Simulation summary

HSE06+BSE run on C8H6IN (space group #2) finished: ground-state direct-exciton binding energy = 1.298 eV, optical gap (lowest bright exciton) = 2.892 eV, n(589 nm) with excitonic effects = 1.960
MACE-MPA-0 (machine-learned potential) run on NaPbMnH6 (space group F-43m) finished: E_form = 0.00 eV per atom
hybrid DFT (HSE06) run on SnPtO4 (space group Cmmm) finished: calculated band gap = 1.49 eV
DFT-PBEsol run on HfLiRbF6 (space group #149) finished: wavenumber of the lowest-lying optical phonon at the Brillouin zone centre (negative if imaginary) = 62.91 1/cm, orientationally averaged electronic relative permittivity εr,∞ = 1.996, zero-frequency electronic refractive index (directional average) = 1.413, signed birefringence (nε − nω) = -0.017